crystal  symmetry  system  method  remark  result
rhombohedral Fe3GaMg2  R-3m  -  AM05  doubtful: it includes the strain energy of another functional's geometry  formation energy per atom 0.0 eV/atom
Co6AlGa  P4/mmm  +1.5% biaxial strain in the (110) plane  rMS-RPBEl  -  average DOS within approximately ±0.2 eV of the Fermi level 0.695 states/eV per atom; spin polarisation in the vicinity of the Fermi level -51.04 %; largest atomic spin magnetic moment 1.665 μB
tetragonal Cs3NiO2  P42/mnm  -  SevenNet-0 (machine-learned potential)  -  volume per atom 30 A^3/atom
tetragonal Ge7La4Ni6Pt2Si  I-42m  -  HSE06  -  volume per atom 17 A^3/atom